Formula  Space group  Theory  Remark  E_mix (ref. Na4TlCl4Br and Na4TlF4Br, both R-3m) [meV/atom]
monoclinic Na8Tl2Cl7FBr2  #6  BLYP  doubtful: it includes the strain energy of another functional's geometry  12.88